Within HSE06+SOC, mobile holes (h⁺) in SrTeO3·H2O (space group P21/c) (remark: The holes are so heavy that they may hop rather than move in bands, which the calculation assumes) is found to have a Seebeck coefficient S at T = 600 K and doping concentration 1e+18 cm⁻³ of 753 μV/K, a Seebeck coefficient S at T = 600 K and doping concentration 1e+19 cm⁻³ of 555 μV/K, a Seebeck coefficient S at T = 600 K and doping concentration 1e+20 cm⁻³ of 357 μV/K and a Seebeck coefficient S at T = 600 K and doping concentration 1e+21 cm⁻³ of 164 μV/K.